Calculated properties

[r²SCAN on HSE06 geometries] 4H-CSi, Ag substitutional on Si, 4H polytype, charge +1, spin 1, on the hexagonal site of Si, about C1 symmetry, nucleus: Si with 4 C at 1.86 to 1.89 Å, 1.86 Å from the atom with the most spin (remark: the isotropic part lacks core polarization): ²⁹Si Fermi contact term = 10.5 MHz, A_dip(²⁹Si) (A∥ = A_iso + 2A_dip) = 0.17 MHz
[DD-PBE0 on HSE06 geometries] alpha-quartz SiO2 (space group P3221), Cd on Si's site, charge +1, spin 3/2, about C1 symmetry, nucleus: Si with 4 O at 1.60 to 1.67 Å, 1.67 Å from the atom with the most spin (remark: a lower, rearranged state exists; the isotropic part lacks core polarization): ²⁹Si Fermi contact term = 12.5 MHz, A_dip(²⁹Si) (A∥ = A_iso + 2A_dip) = 0.41 MHz